{"compound": "scandium zirconium nitride ScZr₂N₃", "space_group": "P-3m1", "system": "(10-10) surface plane, film 8.3 angstroms in thickness", "method": "GGA-PBEsol", "specific surface energy [J/m2]": 3.3}
{"compound": "RhBi2", "space_group": "P-1", "system": "(010) surface, 12.8 Å film", "method": "r²SCAN", "specific surface energy [J/m2]": 0.7}
{"compound": "CaLa₂Ag₆ intermetallic", "space_group": "P6/mmm", "system": "(10-10) surface plane, film 21.4 angstroms in thickness", "method": "GGA-PBEsol", "specific surface energy [J/m2]": 1.1}
{"compound": "Ta₂Mo₃ intermetallic", "space_group": "R-3m", "system": "(0001) surface plane, film 13.9 angstroms in thickness", "method": "EAM (force field)", "specific surface energy [J/m2]": 2.7}
{"compound": "FeB-type zirconium monogermanide", "system": "(1 1 0) surface plane, film 3.4 angstroms in thickness", "method": "GGA-PBEsol", "specific surface energy [J/m2]": 1.7}
{"compound": "B₅SbAs₄", "space_group": "R3m", "system": "(11-20) surface plane, film 3.4 angstroms in thickness", "method": "r²SCAN", "specific surface energy [J/m2]": 1.0}
{"compound": "LaYPS", "space_group": "R3m", "system": "(11-20) surface plane, film 6.1 angstroms in thickness", "method": "HSE", "remark": "doubtful: it includes the strain energy of another functional's geometry", "specific surface energy [J/m2]": 1.3}
{"compound": "Cd3Hg2S4Te", "space_group": "Imm2", "system": "(100) surface, 8.5 Å film", "method": "PET-OMat-S (machine-learned potential)", "specific surface energy [J/m2]": 0.2}